First-principles data

N,F-codoped tetragonal Hf0.5Zr0.5O2 (P42/nmc) with anion-site fractions of 3.12% N and 3.12% F, cell and ions relaxed to zero stress, single Hf16Zr16O60N2F2 SQS cell; LDA (remark: not checked against measurements; the tetragonal cell is distorted, and is tetragonal only on average); shortest lattice parameter of the pseudocubic cell 5.032 angstrom; intermediate edge length of the pseudocubic cell 5.044 angstrom; longest pseudocubic lattice parameter 5.127 angstrom
polar orthorhombic (Pca21) HfO2 with Gd on 6.25% of the cation sites and compensating vacancies on 1.56% of the O sites, epitaxial constraint: polar phase (001), biaxial strain -3%, orientation of lowest energy for this phase, 1 SQS, Hf30Gd2O63; LDA (remark: not checked against measurements); shortest lattice parameter of the pseudocubic cell 4.846 angstrom; intermediate edge length of the pseudocubic cell 5.043 angstrom; longest pseudocubic lattice parameter 5.261 angstrom
polar orthorhombic (Pca21) HfO2 with Y on 12.5% of the cation sites and compensating vacancies on 3.12% of the O sites, epitaxial constraint: polar phase (111), biaxial strain +2%, orientation of lowest energy for this phase, 1 SQS, Hf28Y4O62; r2SCAN+rVV10 (remark: not checked against measurements); shortest lattice parameter of the pseudocubic cell 5.104 angstrom; intermediate edge length of the pseudocubic cell 5.134 angstrom; longest pseudocubic lattice parameter 5.272 angstrom
antipolar orthorhombic (Pbca) HfO2 with Y on 6.25% of the cation sites and Ta on 6.25% of the cation sites, clamped to the polar phase's (001) plane at -2% biaxial strain, in its own lowest orientation, one quasi-random Hf28Y2Ta2O64 cell; r²SCAN (remark: not checked against measurements); shortest lattice parameter of the pseudocubic cell 4.941 angstrom; intermediate edge length of the pseudocubic cell 5.150 angstrom; longest pseudocubic lattice parameter 5.242 angstrom
non-polar orthorhombic (Pbcn) HfO2 with Ce on 6.25% of the cation sites, clamped to the polar phase's (001) plane at +1% biaxial strain, in its own lowest orientation, one quasi-random Hf30Ce2O64 cell; r2SCAN+rVV10 (remark: not checked against measurements); shortest lattice parameter of the pseudocubic cell 5.097 angstrom; intermediate edge length of the pseudocubic cell 5.304 angstrom; longest pseudocubic lattice parameter 5.567 angstrom
antipolar orthorhombic (Pbca) Hf0.5Zr0.5O2 doped with 3.12 cat.% Ba, charge-compensated by oxygen vacancies on 1.56% of the O sites, epitaxial constraint: polar phase (001), biaxial strain -1%, orientation of lowest energy for this phase, 1 SQS, Zr16Hf15BaO63; LDA (remark: not checked against measurements); shortest lattice parameter of the pseudocubic cell 4.949 angstrom; intermediate edge length of the pseudocubic cell 5.073 angstrom; longest pseudocubic lattice parameter 5.165 angstrom
(Si, Ti):HfO2, antipolar orthorhombic Pbca, Si/(all cations) = 3.12%, Ti/(all cations) = 3.12%, cell and ions relaxed to zero stress, single Hf30SiTiO64 SQS cell; PBEsol (remark: not checked against measurements); shortest lattice parameter of the pseudocubic cell 4.972 angstrom; intermediate edge length of the pseudocubic cell 5.037 angstrom; longest pseudocubic lattice parameter 5.192 angstrom
tetragonal Hf0.5Zr0.5O2 (P42/nmc) doped with carbon on 1.56% of the anion sites, charge-balanced by oxygen vacancies on 1.56% of the O sites, cell and ions relaxed to zero stress, single Hf16Zr16CO62 SQS cell; PBEsol (remark: not checked against measurements); shortest lattice parameter of the pseudocubic cell 5.073 angstrom; intermediate edge length of the pseudocubic cell 5.073 angstrom; longest pseudocubic lattice parameter 5.156 angstrom
polar orthorhombic (Pca21) HfO2 with Lu on 6.25% of the cation sites and compensating vacancies on 1.56% of the O sites, clamped to the polar phase's (001) plane at -2% biaxial strain, in its own lowest orientation, one quasi-random Hf30Lu2O63 cell; LDA (remark: not checked against measurements); shortest lattice parameter of the pseudocubic cell 4.888 angstrom; intermediate edge length of the pseudocubic cell 5.085 angstrom; longest pseudocubic lattice parameter 5.211 angstrom
tetragonal (P42/nmc) Hf0.5Zr0.5O2 with S on 1.56% of the anion sites, stress-free, one quasi-random Hf16Zr16O63S cell; HSE06 (remark: not checked against measurements; the tetragonal cell is distorted, and is tetragonal only on average); shortest lattice parameter of the pseudocubic cell 5.108 angstrom; intermediate edge length of the pseudocubic cell 5.125 angstrom; longest pseudocubic lattice parameter 5.281 angstrom
tetragonal (P42/nmc) Hf0.75Zr0.25O2 with Ba on 6.25% of the cation sites and compensating vacancies on 3.12% of the O sites, stress-free, one quasi-random Hf23Zr7Ba2O62 cell; HSE06 (remark: not checked against measurements; the tetragonal cell is distorted, and is tetragonal only on average); shortest lattice parameter of the pseudocubic cell 5.114 angstrom; intermediate edge length of the pseudocubic cell 5.136 angstrom; longest pseudocubic lattice parameter 5.212 angstrom
tetragonal (P42/nmc) Hf0.75Zr0.25O2 with Ti on 3.12% of the cation sites, stress-free, one quasi-random Hf23Zr8TiO64 cell; r2SCAN+rVV10 (remark: not checked against measurements); shortest lattice parameter of the pseudocubic cell 5.051 angstrom; intermediate edge length of the pseudocubic cell 5.051 angstrom; longest pseudocubic lattice parameter 5.183 angstrom